Relaxed structures from a DFT study of interstitial H in BN (F-43m)

They can include metastable forms, forms that only their symmetry keeps from distorting, and reference structures, such as a clean host or a free molecule. Many lattices were held, and may come from another functional. Learned potentials proposed many of the starting structures, and made any amorphous part.

A supercell with the defect (108 B, 1 H and 108 N atoms, net moment 1 μB), relaxed in r2SCAN:
217
Lattice="0 10.8294 0 -10.8294 0 0 0 0 10.8294" pbc="T T T"
B -3.589 0.021 0.007
B -5.413 1.807 0.001
B -1.802 1.808 0.001
B -3.612 3.612 -0.001
B -3.613 7.224 0.005
B -1.803 9.027 0.001
B -5.359 9.08 0.035
B -10.827 10.827 -0.001
B -7.215 10.827 0.005
H -6.744 7.695 0.475
N -9.924 0.899 0.903
N -6.312 0.906 0.908
N -2.695 0.915 0.906
N -8.124 2.704 0.901
N -4.512 2.711 0.904
N -0.906 2.704 0.902
N -9.95 4.489 0.898
N -6.322 4.513 0.897
N -2.711 4.515 0.903
N -8.177 6.262 0.885
N -4.519 6.332 0.906
N -0.906 6.315 0.901
N -9.926 8.117 0.897
N -2.704 8.127 0.908
N -8.107 9.92 0.906
N -0.899 9.928 0.904
N -4.467 9.972 0.916
N -6.133 8.306 1.088
B -5.398 0.026 1.821
B -1.795 0.007 1.809
B -10.827 1.804 1.805
B -7.218 1.807 1.807
B -3.603 1.815 1.809
B -9.029 3.605 1.802
B -5.416 3.614 1.804
B -1.806 3.612 1.805
B -7.223 5.415 1.793
B -3.612 5.42 1.805
B -0.005 5.41 1.802
B -9.024 7.217 1.793
B -1.803 7.221 1.807
B -10.826 9.024 1.804
B -3.584 9.041 1.821
B -9.019 10.827 1.805
B -5.359 7.255 1.861
B -7.184 9.08 1.861
N -8.12 0.906 2.711
N -4.502 0.918 2.718
N -0.897 0.905 2.71
N -9.927 2.706 2.707
N -6.316 2.711 2.708
N -2.705 2.713 2.71
N -8.122 4.513 2.703
N -4.513 4.517 2.706
N -0.904 4.512 2.707
N -9.926 6.317 2.703
N -6.314 6.332 2.701
N -2.704 6.32 2.711
N -8.107 8.126 2.701
N -0.899 8.123 2.708
N -9.922 9.926 2.706
N -2.692 9.937 2.718
N -4.467 8.136 2.753
N -6.303 9.972 2.753
B -10.824 0.001 3.611
B -7.213 0.021 3.63
B -3.6 0.01 3.619
B -9.024 1.806 3.609
B -5.411 1.815 3.617
B -1.801 1.809 3.612
B -7.22 3.612 3.607
B -3.609 3.615 3.611
B 0 3.61 3.608
B -9.024 5.416 3.605
B -5.414 5.42 3.607
B -1.804 5.416 3.609
B -10.827 7.219 3.607
B -7.215 7.224 3.607
B -3.589 7.227 3.63
B -9.019 9.025 3.607
B -5.398 9.041 3.636
B -1.795 9.029 3.617
N -9.925 0.902 4.512
N -6.314 0.915 4.525
N -2.702 0.908 4.518
N -8.122 2.708 4.51
N -4.51 2.713 4.515
N -0.901 2.708 4.512
N -9.928 4.511 4.507
N -6.317 4.515 4.509
N -2.707 4.514 4.512
N -8.121 6.318 4.508
N -4.509 6.32 4.516
N -0.902 6.317 4.51
N -9.924 8.122 4.509
N -6.312 8.127 4.516
N -2.695 8.125 4.525
N -8.12 9.93 4.516
N -4.502 9.937 4.528
N -0.897 9.929 4.515
B -9.024 0 5.415
B -5.411 0.007 5.425
B -1.801 0.002 5.419
B -7.218 1.808 5.417
B -3.607 1.809 5.419
B 0.001 1.804 5.414
B -9.026 3.607 5.409
B -5.415 3.612 5.414
B -1.805 3.611 5.414
B -7.221 5.414 5.41
B -3.61 5.416 5.415
B -0.002 5.413 5.409
B -9.025 7.218 5.41
B -5.413 7.221 5.416
B -1.802 7.221 5.417
B -10.827 9.025 5.414
B -7.218 9.027 5.416
B -3.603 9.029 5.425
N -8.122 0.9 6.317
N -4.51 0.905 6.323
N -0.901 0.902 6.318
N -9.929 2.704 6.314
N -6.318 2.704 6.314
N -2.708 2.708 6.318
N -8.126 4.506 6.307
N -4.513 4.512 6.316
N -0.906 4.511 6.314
N -9.934 6.313 6.307
N -6.318 6.315 6.314
N -2.71 6.317 6.317
N -8.124 8.121 6.314
N -4.512 8.123 6.321
N -0.906 8.121 6.314
N -9.927 9.927 6.316
N -6.316 9.928 6.321
N -2.705 9.929 6.323
B -3.609 0.001 7.225
B -9.026 1.799 7.217
B -5.415 1.804 7.222
B -1.805 1.804 7.22
B -7.222 3.597 7.207
B -3.612 3.61 7.22
B -0.004 3.606 7.215
B -9.033 5.406 7.204
B -5.418 5.41 7.214
B -1.81 5.413 7.217
B -7.226 7.213 7.211
B -3.612 7.219 7.222
B -0.013 7.217 7.207
B -9.029 9.022 7.214
B -5.416 9.024 7.223
B -1.806 9.025 7.222
B -7.22 10.827 7.222
B 0 10.828 7.22
N -9.928 0.897 8.121
N -6.317 0.899 8.125
N -2.707 0.902 8.124
N -8.126 2.697 8.116
N -4.513 2.706 8.122
N -0.906 2.704 8.12
N -9.935 4.504 8.114
N -6.322 4.489 8.099
N -2.713 4.511 8.121
N -8.136 6.303 8.096
N -4.517 6.317 8.123
N -0.912 6.313 8.116
N -9.95 8.117 8.099
N -6.322 8.117 8.123
N -2.711 8.122 8.125
N -8.122 9.922 8.123
N -4.513 9.926 8.127
N -0.904 9.927 8.122
B -1.804 0 9.025
B -7.221 1.8 9.024
B -3.61 1.806 9.025
B -0.002 1.799 9.023
B -9.033 3.595 9.016
B -5.418 3.605 9.02
B -1.81 3.607 9.023
B -7.23 5.375 8.985
B -3.615 5.416 9.025
B -0.015 5.406 9.016
B -9.064 7.209 8.985
B -5.427 7.216 9.025
B -1.81 7.218 9.024
B -7.223 9.013 9.025
B -3.612 9.025 9.03
B -0.005 9.022 9.02
B -9.024 10.825 9.025
B -5.414 10.827 9.03
N -8.121 0.898 9.928
N -4.509 0.906 9.93
N -0.902 0.9 9.927
N -9.933 2.697 9.923
N -6.318 2.704 9.925
N -2.71 2.708 9.927
N -8.136 4.486 9.913
N -4.517 4.513 9.927
N -0.912 4.506 9.923
N -9.953 6.303 9.913
N -6.334 6.262 9.872
N -2.712 6.319 9.928
N -8.177 8.105 9.872
N -4.519 8.125 9.942
N -0.906 8.121 9.925
N -9.926 9.922 9.927
N -6.314 9.92 9.942
N -2.704 9.93 9.93
B -7.489 6.95 10.558
B -9.025 1.8 10.828
B -7.226 3.602 10.823
B -0.012 3.597 10.826
B -9.064 5.376 10.819
B -5.427 5.415 10.826
B -1.81 5.414 10.828
B -0.008 7.213 10.823
B -9.024 9.013 10.826

A supercell with the defect (48 B, 1 H and 48 N atoms, net moment 1 μB), relaxed in r2SCAN:
97
Lattice="7.2196 -3.6098 3.6098 7.2196 -1.8049 -5.4147 0 9.0245 -1.8049" pbc="T T T"
N 8.126 4.513 -6.313
B 7.223 -1.797 -5.406
B 7.214 1.803 -5.422
B 9.025 3.608 -5.412
B 7.217 5.413 -5.414
B 5.409 7.21 -5.418
N 8.122 -0.911 -4.522
N 6.308 0.895 -4.537
N 9.927 0.906 -4.51
N 8.12 2.704 -4.512
N 6.318 4.51 -4.512
N 9.928 4.509 -4.51
N 4.511 6.313 -4.509
N 8.121 6.314 -4.511
B 10.833 -3.61 -3.604
B 9.021 -1.804 -3.608
B 7.211 -0.029 -3.64
B 10.826 0.004 -3.61
B 5.38 1.805 -3.648
B 9.015 1.806 -3.608
B 12.635 1.803 -3.612
B 7.216 3.601 -3.611
B 10.827 3.608 -3.608
B 5.415 5.411 -3.607
B 9.022 5.412 -3.609
B 3.621 7.221 -3.595
N 8.109 0.855 -2.756
N 6.267 2.697 -2.763
N 11.73 -2.707 -2.712
N 6.308 -0.925 -2.716
N 9.92 -0.899 -2.712
N 13.538 -0.9 -2.711
N 4.501 0.905 -2.719
N 11.732 0.904 -2.71
N 9.922 2.71 -2.695
N 13.537 2.703 -2.709
N 4.517 4.51 -2.704
N 8.126 4.505 -2.695
N 11.731 4.511 -2.712
N 2.746 6.32 -2.663
N 6.32 6.313 -2.703
B 6.941 1.535 -2.08
B 12.63 -3.613 -1.816
B 7.213 -1.812 -1.807
B 10.815 -1.801 -1.817
B 5.384 -0.031 -1.81
B 9.012 0.003 -1.807
B 12.629 0.002 -1.811
B 3.608 1.809 -1.809
B 10.825 1.807 -1.802
B 1.805 3.613 -1.807
B 5.417 3.601 -1.808
B 9.076 3.661 -1.774
B 3.628 5.415 -1.785
B 7.224 5.411 -1.801
B 1.817 7.229 -1.782
H 7.69 2.279 -1.33
N 9.923 -2.705 -0.908
N 4.504 -0.917 -0.895
N 8.118 -0.901 -0.906
N 11.709 -0.9 -0.926
N 2.715 0.913 -0.897
N 6.268 0.852 -0.914
N 9.919 0.915 -0.9
N 0.905 2.71 -0.905
N 4.517 2.707 -0.905
N 2.712 4.511 -0.898
N 6.335 4.503 -0.899
N 9.965 4.549 -0.894
N 4.527 6.313 -0.889
N 8.304 2.882 -0.724
B 10.835 -3.595 -0.002
B 5.418 -1.809 0.006
B 9.022 -1.802 -0.003
B 3.611 0.002 0.006
B 7.217 0.001 -0.009
B 10.822 0.003 -0.005
B 1.805 1.809 0.001
B 5.416 1.805 -0.008
B 3.61 3.609 0.002
B 5.422 5.411 0.004
B 9.076 1.833 0.055
B 7.252 3.659 0.051
N 8.127 -2.704 0.905
N 2.714 -0.899 0.914
N 6.322 -0.9 0.903
N 9.926 -0.898 0.9
N 4.515 0.906 0.903
N 8.126 0.914 0.897
N 6.332 2.709 0.896
N 4.515 4.509 0.904
N 8.134 4.547 0.939
B 9.037 -3.589 1.816
B 7.221 -1.803 1.805
B 5.415 0.003 1.803
B 7.222 1.808 1.803
N 6.321 -2.71 2.706

A supercell with the defect (48 B, 1 H and 48 N atoms, net moment 1 μB), relaxed in HSE06:
97
Lattice="7.2196 -3.6098 3.6098 7.2196 -1.8049 -5.4147 0 9.0245 -1.8049" pbc="T T T"
N 8.126 4.513 -6.313
B 7.223 -1.797 -5.406
B 7.215 1.803 -5.422
B 9.025 3.608 -5.412
B 7.217 5.413 -5.414
B 5.408 7.209 -5.419
N 8.122 -0.911 -4.522
N 6.308 0.895 -4.536
N 9.927 0.906 -4.51
N 8.12 2.704 -4.512
N 6.318 4.51 -4.512
N 9.928 4.509 -4.51
N 4.511 6.313 -4.509
N 8.121 6.314 -4.511
B 10.833 -3.611 -3.604
B 9.021 -1.804 -3.608
B 7.21 -0.029 -3.641
B 10.826 0.003 -3.61
B 5.38 1.804 -3.649
B 9.014 1.805 -3.609
B 12.635 1.803 -3.612
B 7.216 3.601 -3.611
B 10.827 3.608 -3.608
B 5.415 5.411 -3.607
B 9.022 5.412 -3.609
B 3.62 7.22 -3.595
N 8.107 0.855 -2.757
N 6.266 2.696 -2.764
N 11.73 -2.706 -2.712
N 6.307 -0.924 -2.716
N 9.919 -0.898 -2.712
N 13.538 -0.9 -2.711
N 4.501 0.906 -2.719
N 11.731 0.904 -2.71
N 9.922 2.71 -2.695
N 13.536 2.703 -2.709
N 4.517 4.509 -2.704
N 8.126 4.505 -2.695
N 11.731 4.511 -2.712
N 2.747 6.32 -2.662
N 6.32 6.313 -2.703
B 6.941 1.535 -2.08
B 12.629 -3.613 -1.816
B 7.213 -1.812 -1.807
B 10.815 -1.801 -1.818
B 5.384 -0.031 -1.811
B 9.012 0.002 -1.807
B 12.629 0.001 -1.811
B 3.608 1.809 -1.809
B 10.825 1.806 -1.802
B 1.805 3.613 -1.807
B 5.417 3.601 -1.808
B 9.077 3.662 -1.774
B 3.629 5.415 -1.784
B 7.224 5.411 -1.801
B 1.817 7.229 -1.782
H 7.692 2.282 -1.327
N 9.923 -2.705 -0.908
N 4.504 -0.917 -0.895
N 8.118 -0.901 -0.906
N 11.709 -0.9 -0.926
N 2.715 0.913 -0.897
N 6.267 0.851 -0.915
N 9.919 0.915 -0.9
N 0.905 2.71 -0.905
N 4.516 2.707 -0.905
N 2.712 4.511 -0.898
N 6.335 4.503 -0.899
N 9.966 4.55 -0.894
N 4.528 6.313 -0.889
N 8.306 2.884 -0.722
B 10.836 -3.595 -0.003
B 5.418 -1.809 0.006
B 9.022 -1.802 -0.003
B 3.611 0.002 0.005
B 7.217 0.001 -0.009
B 10.822 0.003 -0.005
B 1.805 1.809 0.001
B 5.416 1.804 -0.009
B 3.61 3.609 0.002
B 5.422 5.41 0.004
B 9.077 1.833 0.056
B 7.252 3.66 0.052
N 8.127 -2.704 0.905
N 2.715 -0.899 0.914
N 6.322 -0.9 0.903
N 9.926 -0.898 0.899
N 4.515 0.906 0.903
N 8.126 0.914 0.897
N 6.332 2.71 0.896
N 4.515 4.509 0.904
N 8.135 4.548 0.94
B 9.037 -3.59 1.816
B 7.221 -1.803 1.805
B 5.415 0.003 1.803
B 7.222 1.808 1.803
N 6.321 -2.71 2.706

A supercell with the defect (48 B, 1 H and 48 N atoms, net moment 1 μB), relaxed in PBEsol:
97
Lattice="7.2196 -3.6098 3.6098 7.2196 -1.8049 -5.4147 0 9.0245 -1.8049" pbc="T T T"
N 8.127 4.513 -6.313
B 7.222 -1.797 -5.406
B 7.215 1.804 -5.422
B 9.025 3.609 -5.412
B 7.217 5.413 -5.413
B 5.409 7.209 -5.418
N 8.123 -0.91 -4.521
N 6.309 0.896 -4.538
N 9.928 0.906 -4.51
N 8.121 2.705 -4.512
N 6.318 4.511 -4.511
N 9.928 4.51 -4.51
N 4.511 6.313 -4.509
N 8.121 6.314 -4.511
B 10.833 -3.61 -3.604
B 9.021 -1.803 -3.608
B 7.207 -0.026 -3.637
B 10.826 0.004 -3.609
B 5.384 1.802 -3.646
B 9.018 1.807 -3.608
B 12.635 1.804 -3.611
B 7.218 3.604 -3.611
B 10.828 3.609 -3.608
B 5.416 5.412 -3.606
B 9.023 5.413 -3.609
B 3.619 7.22 -3.596
N 8.114 0.86 -2.752
N 6.272 2.702 -2.759
N 11.73 -2.706 -2.711
N 6.308 -0.926 -2.715
N 9.92 -0.898 -2.711
N 13.538 -0.899 -2.71
N 4.5 0.906 -2.717
N 11.732 0.905 -2.709
N 9.923 2.711 -2.696
N 13.537 2.704 -2.709
N 4.518 4.51 -2.703
N 8.127 4.506 -2.696
N 11.732 4.511 -2.711
N 2.744 6.32 -2.665
N 6.32 6.314 -2.703
B 6.918 1.511 -2.103
B 12.63 -3.612 -1.817
B 7.214 -1.812 -1.807
B 10.815 -1.801 -1.817
B 5.386 -0.028 -1.814
B 9.016 0.003 -1.806
B 12.63 0.002 -1.81
B 3.607 1.809 -1.808
B 10.826 1.807 -1.802
B 1.807 3.613 -1.806
B 5.418 3.604 -1.806
B 9.075 3.66 -1.78
B 3.628 5.415 -1.785
B 7.224 5.413 -1.801
B 1.817 7.229 -1.783
H 7.683 2.272 -1.334
N 9.923 -2.705 -0.908
N 4.504 -0.916 -0.895
N 8.119 -0.901 -0.905
N 11.71 -0.899 -0.924
N 2.715 0.913 -0.896
N 6.272 0.855 -0.909
N 9.921 0.914 -0.899
N 0.906 2.71 -0.905
N 4.517 2.707 -0.904
N 2.712 4.511 -0.898
N 6.334 4.504 -0.898
N 9.963 4.547 -0.894
N 4.527 6.314 -0.889
N 8.295 2.873 -0.733
B 10.834 -3.595 -0.003
B 5.418 -1.808 0.006
B 9.023 -1.802 -0.002
B 3.611 0.002 0.005
B 7.218 0.001 -0.006
B 10.823 0.003 -0.003
B 1.806 1.809 0.001
B 5.416 1.806 -0.006
B 3.611 3.609 0.002
B 5.422 5.411 0.005
B 9.076 1.828 0.054
B 7.247 3.659 0.051
N 8.128 -2.704 0.905
N 2.715 -0.898 0.914
N 6.322 -0.9 0.903
N 9.927 -0.898 0.9
N 4.516 0.907 0.903
N 8.127 0.914 0.898
N 6.332 2.71 0.897
N 4.515 4.51 0.904
N 8.135 4.545 0.938
B 9.037 -3.591 1.816
B 7.221 -1.803 1.805
B 5.415 0.003 1.804
B 7.222 1.809 1.804
N 6.322 -2.709 2.706

A supercell with the defect (48 B, 1 H and 48 N atoms, net moment 1 μB), relaxed in RPBE:
97
Lattice="7.2196 -3.6098 3.6098 7.2196 -1.8049 -5.4147 0 9.0245 -1.8049" pbc="T T T"
N 8.126 4.513 -6.313
B 7.222 -1.797 -5.406
B 7.215 1.804 -5.422
B 9.025 3.609 -5.412
B 7.217 5.413 -5.414
B 5.409 7.21 -5.418
N 8.123 -0.91 -4.521
N 6.309 0.896 -4.537
N 9.928 0.906 -4.51
N 8.121 2.705 -4.511
N 6.318 4.511 -4.511
N 9.928 4.51 -4.51
N 4.511 6.313 -4.509
N 8.121 6.314 -4.511
B 10.833 -3.61 -3.604
B 9.021 -1.803 -3.608
B 7.208 -0.025 -3.637
B 10.826 0.004 -3.609
B 5.385 1.803 -3.645
B 9.018 1.807 -3.609
B 12.635 1.804 -3.611
B 7.218 3.604 -3.611
B 10.828 3.609 -3.608
B 5.415 5.412 -3.607
B 9.023 5.413 -3.609
B 3.619 7.22 -3.596
N 8.115 0.859 -2.752
N 6.272 2.704 -2.759
N 11.73 -2.706 -2.711
N 6.309 -0.926 -2.715
N 9.921 -0.898 -2.711
N 13.538 -0.899 -2.71
N 4.5 0.906 -2.717
N 11.732 0.905 -2.709
N 9.923 2.711 -2.696
N 13.537 2.704 -2.709
N 4.517 4.51 -2.704
N 8.126 4.506 -2.696
N 11.732 4.511 -2.711
N 2.744 6.32 -2.665
N 6.32 6.314 -2.703
B 6.92 1.513 -2.101
B 12.63 -3.612 -1.816
B 7.214 -1.812 -1.807
B 10.816 -1.801 -1.817
B 5.388 -0.027 -1.813
B 9.016 0.002 -1.806
B 12.63 0.002 -1.81
B 3.607 1.809 -1.808
B 10.825 1.807 -1.802
B 1.806 3.613 -1.806
B 5.418 3.604 -1.806
B 9.075 3.66 -1.78
B 3.628 5.415 -1.785
B 7.224 5.413 -1.801
B 1.816 7.229 -1.783
H 7.684 2.272 -1.335
N 9.923 -2.705 -0.908
N 4.504 -0.916 -0.895
N 8.119 -0.901 -0.905
N 11.71 -0.899 -0.924
N 2.715 0.913 -0.896
N 6.272 0.855 -0.907
N 9.921 0.914 -0.899
N 0.906 2.71 -0.905
N 4.517 2.708 -0.904
N 2.712 4.511 -0.898
N 6.334 4.504 -0.898
N 9.962 4.547 -0.894
N 4.527 6.314 -0.889
N 8.292 2.871 -0.736
B 10.834 -3.596 -0.003
B 5.418 -1.808 0.006
B 9.023 -1.802 -0.002
B 3.611 0.002 0.005
B 7.218 0.001 -0.006
B 10.823 0.003 -0.003
B 1.806 1.809 0.001
B 5.416 1.806 -0.006
B 3.611 3.609 0.002
B 5.422 5.411 0.005
B 9.075 1.828 0.054
B 7.247 3.658 0.05
N 8.128 -2.704 0.905
N 2.715 -0.898 0.914
N 6.322 -0.9 0.904
N 9.926 -0.898 0.9
N 4.516 0.907 0.904
N 8.126 0.913 0.898
N 6.331 2.71 0.897
N 4.515 4.51 0.904
N 8.135 4.545 0.937
B 9.036 -3.591 1.816
B 7.221 -1.803 1.805
B 5.415 0.003 1.804
B 7.222 1.809 1.804
N 6.322 -2.709 2.706
